Cd8Se7Te (Pm), P_Se (site 4 of 5), sublattice concentration 1/14
functional: HLE16
computed widest gap near the Fermi level: 1.594 eV
computed gap between filled and empty levels: 0.000 eV

YHOSe (P21/m)
functional: OFR2
remark: doubtful: it includes the strain energy of another functional's geometry
formation energy: -2.06 eV/atom

sodium peroxide (Immm), (010) slab, d_slab = 19.4 Å
functional: LDA
remark: doubtful: it includes the strain energy of another functional's geometry
surface energy: 0.59 J/m2

Al2Co3Mo3 (R32)
functional: EAM (force field)
shear modulus (Hill average): 50.20 GPa
Young's modulus (Hill average): 134.4 GPa
elastic constant C11: 218.3 GPa
elastic constant C12: 110.6 GPa
elastic constant C13: 106.3 GPa
elastic constant C33: 177.9 GPa